DFT results

With mTASK, we obtain for TlScSe₂O₈ in P-3m1, #164 (remark: doubtful) a hole eff. mass (directional harmonic avg.) of 4.992 m_0.

With rev-vdW-DF2, we obtain for hydrogen bromide phase III in Cmc2₁, #36 (ε_biax = +2.4% in the (001) plane, all other strains zero) a hole eff. mass (directional harmonic avg.) of 1.289 m_0, an E_strained − E_unstrained of 0.635 meV per atom and a mean biaxial stress (tension positive) of 0.280 GPa.

With MS-B86bl, we obtain for Sn₂TeO₅ in P-42₁c, #114 a hole eff. mass (directional harmonic avg.) of 4.113 m_0.

Calculations on ScRb₂SbSe₄ in P2/m, #10 with r²SCAN (remark: doubtful) yield a hole eff. mass (directional harmonic avg.) of 0.560 m_0.

As measured, unstrained TiO2 (anatase, I41/amd) has a hole mass of 0.8 m_e (298 K). With GFN1-xTB (tight binding), we obtain for anatase (titanium(IV) oxide) ([001]–[100] shear strain: +3.38%) (remark: doubtful) a hole eff. mass (directional harmonic avg.) of 1.263 m_0.

With PBEsol+SOC, we obtain for FeKF₆ in R-3, #148 (remark: doubtful) a hole eff. mass (directional harmonic avg.) of 4.847 m_0.

With r2SCAN+D3(BJ), we obtain for VS₂H in R3m, #160 (+2% [1-100] uniaxial strain) a hole eff. mass (directional harmonic avg.) of 2.054 m_0, an E_strained − E_unstrained of 3.200 meV per atom and a uniaxial stress (+ tensile, − compressive) of 3.858 GPa.

With r²SCAN, we obtain for MoV₂O₈ in P1, #1 (ordered P1 structure) a hole eff. mass (directional harmonic avg.) of 1.962 m_0.

Calculations on chalcopyrite cadmium silicon diarsenide (uniaxial strain ∥ [001]: +2%, transverse dimensions constant) with PBEsol yield a hole eff. mass (directional harmonic avg.) of 0.092 m_0, an E_strained − E_unstrained of 2.447 meV per atom and a uniaxial stress (+ tensile, − compressive) of 1.725 GPa.

Calculations on Zn₇SrO₈ in P3m1, #156 (keeping the CaZn₇O₈ lattice) with PBEsol yield a hole eff. mass (directional harmonic avg.) of 0.611 m_0.

Calculations on Föppl-structure dilithium peroxide (under biaxial strain of -3% in the (10-10) plane) with PBEsol (remark: doubtful) yield a hole eff. mass (directional harmonic avg.) of 1.883 m_0.

Calculations on RbCaH₃ (rubidium calcium hydride) in Pm-3m, #221 (under biaxial strain of +2.4% in the (001) plane) with HSE06 (remark: doubtful) yield a hole eff. mass (directional harmonic avg.) of 1.911 m_0.

Calculations on Ti₃SnPb₂O₉ in Cmmm, #65 with LDA yield a hole eff. mass (directional harmonic avg.) of 0.431 m_0.

With r2SCAN+D3(BJ), we obtain for ScSb₃Se₄Te₂ in Cm, #8 (-1% [010] uniaxial strain) a hole eff. mass (directional harmonic avg.) of 0.504 m_0, an E_strained − E_unstrained of 0.654 meV per atom and a uniaxial stress (+ tensile, − compressive) of -0.710 GPa.

Calculations on ilmenite zinc tin trioxide (-0.5% [0001] uniaxial strain) with LDA yield a hole eff. mass (directional harmonic avg.) of 2.103 m_0.

Calculations on CaS₂C₂O₆H₆ in R-3, #148 (keeping the CaS₂C₂O₆F₆ lattice) with SOGGA (remark: doubtful) yield a hole eff. mass (directional harmonic avg.) of 5.235 m_0.